Computed values

At the HSE level, MoW3O6 (space group R3) shows a bulk modulus of 324 GPa.

According to SevenNet-0+D3(BJ) (machine-learned potential), In2Ga2S3Te (space group Cm) has a bulk modulus of 30 GPa.

According to DFT-LDA, LiAgAl₂Se₄ (space group I4̄) has a bulk modulus of 53 GPa.

At the HSE06+D3(BJ) level, Mg₂AsPS₆ (space group R3) shows a bulk modulus of 35 GPa.

At the MACE-MPA-0 (machine-learned potential) level, ordered Ga₂Si₀.₅Ge₀.₅S (space group I4̄) shows a bulk modulus of 60 GPa.

According to MACE-MPA-0 (machine-learned potential), HfNb₃Sn₂ (space group Amm2) has a bulk modulus of 147 GPa.

According to GGA-PBEsol, ScIn₃S₆ (space group R3) has a bulk modulus of 82 GPa.

At the SevenNet-l3i5 (machine-learned potential) level, AgTlSnF₆ (space group P312) shows a bulk modulus of 22 GPa.